Crystal, Case, Method, Remark, ¹¹⁵In nuclear quadrupole coupling constant (C_Q) [MHz]
In2O3 in the amorphous state, "In atom (bonded to 5 O at 2.12 to 2.20 Å), melt-quench model no. 7, without defects", r2SCAN with semicore states, "such values missed their lab check, which had only other elements; a learned potential made the glass", 332